Calculated properties

| Formula | System | Theory | Remark | Result |
|---|---|---|---|---|
| β-Ga2O3(010), bare and reconstructed | recoil ejection of Ga from the surface, kick 25° from the outward normal at a random open azimuth to the Ga atom, which has 4 Ga-O bonds to the surface and lies 0.29 Å below the highest atom, 1.37 nm² cell at 0 K | r2SCAN molecular dynamics | not checked against measurements; a weaker kick sends it skimming sideways, and might free it in the end | threshold recoil energy 14.8 eV; ratio of the threshold recoil energy to the frozen-atom removal energy 1.33 |
| initially clean a-HfO2 carrying 10.0 HCl per square nanometre | recoil ejection of HCl from the surface, kick along the outward normal to the group HCl as a whole, which has no covalent bonds to the surface and whose Cl lies 1.31 Å below the highest atom, 1.19 nm² cell at 0 K | r2SCAN molecular dynamics | not checked against measurements; may be off, as the trajectory didn't conserve energy well; a learned potential made the glass | threshold recoil energy 0.390 eV; ratio of the threshold recoil energy to the frozen-atom removal energy 1.01 |
| initially bare amorphous InGaZnO4, then modified (O replaced by 2 F: 0.9 per nm²) | recoil ejection of GaF from the surface, kick along the outward normal to the group GaF as a whole with ligands that it shared with its neighbours, which has 3 Ga-O, 1 Ga-F and 1 F-In bonds to the surface and whose Ga lies 1.48 Å below the highest atom, 1.16 nm² cell at 0 K | r2SCAN molecular dynamics | not checked against measurements; it passes close to another atom; a learned potential made the glass; the threshold for a recoil of one of its atoms alone could be quite different | threshold recoil energy (at which the Ga leaves as GaFO) 16.7 eV |